First-principles data

PBE predicts that C11b NbSi2 in I4/mmm has a formation enthalpy of -0.5 eV per atom. In experiments on NbSi2 (P6222), the formation enthalpy is -32.1 kcal/mol (298 K).

r2SCAN+rVV10 predicts that titanous chloride in Immm, #71 has a formation enthalpy of -1.8 eV per atom. Experiment gives TiCl3 (trigonal) a formation enthalpy of -721.7 kJ/mol (298 K).

r2SCAN+rVV10 predicts that Pb$_2$FeWO$_6$ (lead iron tungsten oxide) in R$\bar{3}$, #148 has a formation enthalpy of -1.8 eV per atom.

optB86b-vdW gives antimony selenide bromide in Pnma, #62 a formation enthalpy of -0.4 eV per atom.

r2SCAN gives KBa$_4$PbGe$_2$ (potassium barium lead germanide) in I4/mcm, #140 a formation enthalpy of -0.6 eV per atom.

r2SCAN+rVV10 predicts that Ag$_3$Te$_4$Cl in R3m, #160 has a formation enthalpy of -0.1 eV per atom.

r2SCAN predicts that LiTiF3 in Pm-3m has a formation enthalpy of -2.8 eV per atom.

r2SCAN+rVV10 gives monoclinic sodium cobalt orthosilicate a formation enthalpy of -2.2 eV per atom.